Au_5 cluster on TiN(111) with F at 100% of the next-layer N sites, minimum-energy configuration found, non-reacted with the surface by r2SCAN+rVV10 (remark: this method missed its lab check; a larger cell may hold a lower, longer shape; rests on an intact structure that is metastable against reacting with the surface; an idealized termination) → energy to split into adsorbed clusters of 3 and 2 atoms 2.52 eV
copper cluster (n = 5) on a bare GaAs(110) substrate, minimum-energy configuration found, non-reacted with the surface by rev-vdW-DF2 (remark: the same calculation in r2SCAN+rVV10 missed its lab check; may include a change of the surface itself; an atom lies within the surface; includes a change of depth between the clusters) → energy to split into adsorbed clusters of 3 and 2 atoms 0.73 eV
a 5-atom Mn cluster on bare wurtzite ZnO(10-10), lowest form found, unreacted with the surface by rev-vdW-DF2 (remark: the same calculation in r2SCAN+rVV10 missed its lab check; rests on an intact structure that is metastable against reacting with the surface; the flat form isn't level) → energy to split into adsorbed clusters of 3 and 2 atoms 0.28 eV